Calculated properties

formula, space group, case, theory, lowest direct r2SCAN+G0W0 bandgap [eV], "Eg,dir − Eg (G0W0 on r2SCAN) [eV]"
RbLi(NO3)2, Pc, start: r²SCAN, G0W0@r²SCAN, 7.93, 0.00
calcium metaborate, Pa-3, start: r²SCAN, G0W0@r²SCAN, 10.15, 0.00
Cu1 Ge12 P3 Si16, P1, -, G0W0@r²SCAN, 0.77, 0.16
Cs1 S2 Sc1, C2/c, -, G0W0@r²SCAN, 4.94, 0.21